DFT results

| formula | system | method | remark | result |
|---|---|---|---|---|
| InGaZnO$_4$ with an amorphous structure | O atom (bonded to 1 In, 1 Ga and 1 Zn; 2.73 Å from the defect) at interstitial H (charge -1; as a hydroxyl; nearest metals Zn at 2.3 Å, Ga at 2.3 Å, Ga at 2.5 Å, Ga at 2.6 Å and Zn at 2.9 Å) | r2SCAN meta-GGA | such values missed their lab check; a learned potential made the glass; it may ionize in a larger cell; metals trap two of the electrons, and in HSE06 such forms are almost never as stable as charge +1 | C_Q(¹⁷O) -4.55 MHz; asymmetry parameter η of the electric field gradient tensor 0.77 |
| a-In–Ga–Zn–O with cation ratio In:Ga:Zn = 1:1:2 | O atom (bonded to 1 In, 1 Ga and 1 Zn; 2.81 Å from the defect) at interstitial H (charge +1; as a hydroxyl; nearest metals Zn at 2.5 Å, Zn at 2.6 Å, In at 2.8 Å, Zn at 2.8 Å and Zn at 2.9 Å) | HSE06 on r²SCAN geometries | such values missed their lab check; a learned potential made the glass | C_Q(¹⁷O) 6.38 MHz |